First-principles data

SrGe2O5 (P-1), Sb substituting for Ge (site 1 of 3), 1 in 8 by WC => theoretical largest gap near EF 1.820 eV, theoretical E_gap (HOMO-LUMO) 0.000 eV
V8O19Br (Cm) by HSE => theoretical largest gap near EF 1.329 eV, theoretical E_gap (HOMO-LUMO) 1.022 eV, maximum site-projected spin moment 0.699 Bohr magnetons
CaZnSbH (R-3m), Ge substituting for Sb, 1 in 8 by HSE => theoretical largest gap near EF 0.821 eV, theoretical E_gap (HOMO-LUMO) 0.000 eV
ordered Ge0.75Si0.25 (R3m) by DD-RSH-CAM => theoretical largest gap near EF 0.879 eV, theoretical E_gap (HOMO-LUMO) 0.879 eV
Cs3SO4F (P-43m), H_i^0 center, 36-atom simulation cell by BLYP (remark: doubtful) => theoretical largest gap near EF 2.397 eV
CaI2 (R-3m), Ca_i^0 center, 36-atom simulation cell by r²SCAN0 => theoretical largest gap near EF 4.548 eV, net spin magnetization integrated over the cell 2 Bohr magnetons, maximum site-projected spin moment 0.211 Bohr magnetons [expt.: undoped CaI2 (P-3m1): band gap = 6.0 eV]
Sn3Ti2S6Se4 (P3m1), Se_S^0 center (site 4 of 6), 45-atom simulation cell by PBEsol0 => theoretical largest gap near EF 1.397 eV, theoretical E_gap (HOMO-LUMO) 1.397 eV
ordered In0.5Ga0.25Al0.25As (P-4m2), V_Ga^0 center, 32-atom simulation cell by HSE => theoretical largest gap near EF 0.868 eV, theoretical E_gap (HOMO-LUMO) 0.000 eV
Al3PAs2 (Pm), Sb substituting for P (site 1 of 2), 1 in 8 by HSE => theoretical largest gap near EF 1.988 eV, theoretical E_gap (HOMO-LUMO) 1.988 eV
TiHf2Se6, Sb_Ti center in a sheet, site fraction 1/4 by HSE => theoretical largest gap near EF 0.970 eV, theoretical E_gap (HOMO-LUMO) 0.000 eV
ordered Rb1.5K0.5ZnGe (Pm), H_i^0 center, 32-atom simulation cell by GGA-PBEsol => theoretical largest gap near EF 0.358 eV, theoretical E_gap (HOMO-LUMO) 0.000 eV
Cd5ZnSe5Te (P1), S substituting for Se (site 2 of 5), 1 in 10 by optB88-vdW => theoretical largest gap near EF 0.653 eV, theoretical E_gap (HOMO-LUMO) 0.653 eV
NaCuMnSe2 (Cm), Pb substituting for Cu, 1 in 6 by r²SCAN => theoretical largest gap near EF 0.964 eV, theoretical E_gap (HOMO-LUMO) 0.964 eV
Ga6In2AsSe7 (P1), distant pair by HSE06+D3(BJ) => theoretical largest gap near EF 0.632 eV
MnLi2Br4 (Cmmm), Pt_Li center, site fraction 1/8 by mTASK (remark: doubtful) => theoretical largest gap near EF 1.554 eV
ZrLi2K2Te4 (C222), vanadium substituting for Zr, site fraction 1/4 by r²SCAN => theoretical largest gap near EF 0.604 eV, theoretical E_gap (HOMO-LUMO) 0.604 eV